| crystal | space group | system | method | remark | energy of substitution [eV] |
|---|---|---|---|---|---|
| 4Ha-TaSe2 | - | Na_Ta (site 3 of 3), substituted fraction x = 1/12 | r²SCAN+D3(BJ)-ATM | - | 1.98 |
| γ-Y2Si2O7 | - | Sb_Si, substituted fraction x = 1/8 | PBEsol | - | 6.55 |
| Al6Ge5 | R-3c | Ga_Ge (6-fold site), substituted fraction x = 1/30 | PBEsol+D3(BJ) | doubtful: it includes the strain energy of another functional's geometry | 0.43 |
| kotulskite (PdTe) | P63/mmc | V substituting for Pd, 1 in 16 | PBEsol | - | 0.55 |
| Ti2Mo2C3 | R-3m | N_C (next to 6 Ti), substituted fraction x = 1/12 | PBEsol | - | -2.33 |
| Ag3PS4 | Pmn21 | Se substituting for Ag (site 1 of 2), 1 in 12 | HSE06 | doubtful: it includes the strain energy of another functional's geometry | 1.69 |
| In2GeSiO7 | Cm | Cd_In, substituted fraction x = 1/6 | HSE06 | doubtful: it includes the strain energy of another functional's geometry | 3.82 |
| CuInSiTe4 | I-4 | Pb_In, substituted fraction x = 1/5 | r²SCAN+SOC | doubtful: it includes the strain energy of another functional's geometry | 1.11 |
| B2 NiMn | Pm-3m | Hf_Ni, substituted fraction x = 1/16 | r2SCAN | - | 1.65 |
| SnWO5 | C2 | Bi_Sn, substituted fraction x = 1/4 | WC | doubtful: it includes the strain energy of another functional's geometry | 2.48 |
| MoPtNi2 | Pnma | Al_Pt, substituted fraction x = 1/8 | PBEsol | - | 0.16 |
| SrCa2Zn2 | P4/mbm | Cd_Zn, substituted fraction x = 1/12 | HSE06 | - | -0.22 |
| α-NbPd3 | - | Re_Nb, substituted fraction x = 1/9 | HSE06 | - | 2.86 |
| C15 NbCo2 | - | Li_Nb, substituted fraction x = 1/8 | LDA | doubtful: it includes the strain energy of another functional's geometry | 0.79 |
| Zr5GaSn3 | P63/mcm | Ta_Zr (8-fold site), substituted fraction x = 1/20 | HSE06 | - | 0.86 |
| GaNbO4 | C2/m | S_O (site 1 of 4), substituted fraction x = 1/24 | r2SCAN | - | 4.18 |